Computed values

compound & symmetry & system & theory & remark & result & expt. \\
\hline
PbTi$_2$SnO$_6$ (lead titanium tin oxide) & #38 & +3.6% biaxial strain in (001), no Poisson relaxation & HSE06 & - & theoretical smallest direct gap 2.571 eV & - \\
PbZn$_3$SeTe$_3$ & #25 & - & r2SCAN+rVV10 & - & V/N 30.5 A^3/atom & - \\
WO$_3$ (tungsten oxide) & #60 & pressurized to 12 GPa & r2SCAN-L & - & theoretical smallest direct gap 1.901 eV & WO3 (P21/c) at ambient pressure: smallest direct gap = 3.5 eV (direct optical gap, photoelectrochemical) \\
alpha-SnS & #62 & ε_[010] = -2.25%, uniaxial & PBEsol & - & softest optical mode frequency at q = 0 (negative if unstable) 38.66 cm^-1 & - \\
In4Al2P3As3 & P3m1 & at 4 GPa & PBEsol & - & softest optical mode frequency at q = 0 (negative if unstable) 28.20 cm^-1 & - \\
Hf$_4$CoAg intermetallic & #123 & - & PBEsol & - & B$_0$ 134 GPa & - \\
BaSr5S2Se4 & Cm & - & PBEsol & - & longitudinal wave velocity of the polycrystalline aggregate 4.371 km/s; transverse sound velocity v$_t$ of the polycrystalline aggregate 2.554 km/s; Θ$_D$ (elastic) 272.8 K & - \\
Au$_4$Si (gold silicide) & #121 & - & optB88-vdW & - & V/N 18.5 A^3/atom & - \\
TaMoIr$_{10}$ intermetallic & #12 & - & r2SCAN & - & mean Mo–neighbor distance (12 nearest neighbors) 2.719 Å; mean Ta–neighbor distance (12 nearest neighbors) 2.730 Å & - \\
B2 PdAl & #221 & (001)-plane biaxial strain: +1.2% & HSE06 & - & theoretical bandgap energy 0.00 eV & - \\
InAlPSb & #115 & - & SG4 & without LO-TO splitting & highest-frequency Γ mode without LO–TO splitting 370 cm^-1 & - \\
hcp In & - & - & PBEsol & - & B$_0$ 43 GPa & In (fct, I4/mmm): bulk modulus = 41.1 GPa \\
ScZrBi & P4/nmm & - & HSE06 & - & softest optical mode frequency at q = 0 (negative if unstable) 66.54 cm^-1 & - \\
BaMn2Bi2 & I4/mmm & at 2 GPa & MACE-MPA-0 (machine-learned potential) & without LO-TO splitting & highest-frequency Γ mode without LO–TO splitting 169 cm^-1 & - \\
Sb$_2$Al$_2$N$_3$P & #156 & - & r2SCAN & - & softest optical mode frequency at q = 0 (negative if unstable) -75.93 cm^-1 & - \\
Ca2AuCuP2 & P-6m2 & +0.5% biaxial strain in the (10-10) plane & v2-sregTM & - & theoretical bandgap energy 0.00 eV & - \\